Simulation summary

1. gas-phase reaction Hf(CH3O)(MeCp)2(CH3) + HOSiH2OSiH2OH → Hf(OSiH2OSiH2OH)(CH3O)(MeCp)(CH3) + MeCpH, second reactant: a molecular model of a pair of neighbouring silanols; surface modeled: silica; MeCpH: 1-methylcyclopentadiene: ωB97X-D3(BJ) H-O distance (shorter reacting bond in the second reactant) 0.96 Å, H-O Mayer bond order (shorter reacting bond in the second reactant) 0.94, H-O distance (longer reacting bond in the second reactant) 0.97 Å
2. the reactant complex of the gas-phase protolysis Nb(CH3O)5 + N2H4 → Nb(NH2NH)(CH3O)4 + CH3OH, singlet: ωB97X-D3(BJ) distance between the H and O atoms that become bonded in the reaction 2.02 Å, Mayer bond order for the hydrogen–oxygen bond established in the course of the reaction 0.03
3. transition state of the gas-phase protolysis Al(CH3CH(CH3)O)(CH3)2 + CH3OH → Al(CH3O)(CH3)2 + CH3CH(CH3)OH, on the singlet potential energy surface: ωB97X-D3(BJ) d(H–O) of the forming bond 1.23 Å, Mayer bond order (MBO) of the H–O bond being formed 0.44
4. the reactant complex of the gas-phase protolysis Pt(acac)2 + (CH3)2NNH2 → Pt(CH3N(CH3)NH)(acac) + Hacac, singlet; Hacac: acetylacetone (enol), acac: acetylacetonate: ωB97X-D3(BJ) distance between the H and O atoms that become bonded in the reaction 2.18 Å, Mayer bond order for the hydrogen–oxygen bond established in the course of the reaction 0.00
5. the gas-phase protolysis Ti(CH3CH(CH3)O)4 + CH3OH → Ti(CH3CH(CH3)O)3(CH3O) + CH3CH(CH3)OH: ωB97X-D3(BJ) r(H–O) for the bond formed in the second product 0.96 Å, Mayer bond index for the H-O bond formed in the second product 0.98
6. transition state of the gas-phase silylation Co(acac)2 + SiH2Cl2 → Co(SiHCl2)(acac) + Hacac, quartet path; Hacac: acetylacetone (enol), acac: acetylacetonate: ωB97X-D3(BJ) d(H–O) of the forming bond 1.23 Å, Mayer bond order (MBO) of the H–O bond being formed 0.37